La₂CdCuSi₂ [#187] was studied in HSE (remark: without LO-TO splitting), where its top zone-centre optical mode equals 325 cm-1. Within GGA-PBEsol, ordered AlP₀.₈Sb₀.₂ [#82] (remark: without LO-TO splitting) is found to have a top zone-centre optical mode of 425 cm-1.